According to r2SCAN, YCoAl2 (space group Cmmm) has a volume of 18.4 Å³ per atom.

At the r2SCAN level, tetragonal Ca2YRh4Sb3 (space group P-4m2) shows a states at the Fermi level per eV per atom of its element (Ca 3d) of 0.27, a states at the Fermi level per eV per atom of its element (Y 4d) of 0.45, a states at the Fermi level per eV per atom of its element (Rh 4d) of 0.43, a states at the Fermi level per eV per atom of its element (Sb 5s) of 0.028 and a states at the Fermi level per eV per atom of its element (Sb 5p) of 0.34.

At the r2SCAN level, orthorhombic CsIOF4 (space group Pnma) shows an energy above hull of 0.0 meV/atom, a cohesive energy of 3.09 eV/atom, a density of 4.06 g/cm³ and a formation energy with spin-orbit coupling of -1.892 eV/atom.

At the r2SCAN shifted to the HSE06 gap level, scheelite-type KOsO4 shows a refractive index at 589 nm (across c) of 1.90 and a refractive index at 589 nm (along c) of 2.04.

According to r2SCAN shifted to the HSE06 gap, rhombohedral Na6AmO6 (space group R-3) has a calculated onset above band gap of 0.04 eV, an onset of direct absorption at 10 per μm of 3.25 eV, a direct absorption at 589 nm of 0.00 per μm and an efficiency of an ideal solar cell 0.5 μm thick by direct absorption of 5.7 %.

According to r2SCAN, rhombohedral PdRuF6 (space group R-3) has an electron mass (in the ab plane) of 6.2 m_e and an electron mass (along c) of 12 m_e.

At the r2SCAN+rVV10 level, monoclinic Ba6Si2I3Cl (space group C2/m) shows a states at the Fermi level of 0.12 per eV per atom.

According to r2SCAN, Ba2AmB6O12 (space group R-3) has a magnetisation of 0.29 T.